Sc3NiIr (space group Pmmn, orthorhombic) was studied in r2SCAN, where its average atomic basin volume of scandium from Bader analysis equals 12.1 Å^3, its average atomic basin volume of nickel from Bader analysis equals 24.2 Å^3 and its average atomic basin volume of iridium from Bader analysis equals 31.6 Å^3.

Within r2SCAN, Mg2RuH4 (space group Cmcm, orthorhombic) is found to have an average atomic basin volume of magnesium from Bader analysis of 5.9 Å^3, an average atomic basin volume of ruthenium from Bader analysis of 22.0 Å^3 and an average atomic basin volume of hydrogen from Bader analysis of 9.0 Å^3.

Within r2SCAN, MoPd2Cu (space group P4/mmm) is found to have an average atomic basin volume of molybdenum from Bader analysis of 13.8 Å^3, an average atomic basin volume of palladium from Bader analysis of 15.6 Å^3 and an average atomic basin volume of copper from Bader analysis of 11.4 Å^3.

Within r2SCAN, ScSn (space group I41/amd, tetragonal) is found to have an average atomic basin volume of scandium from Bader analysis of 12.9 Å^3 and an average atomic basin volume of tin from Bader analysis of 32.5 Å^3.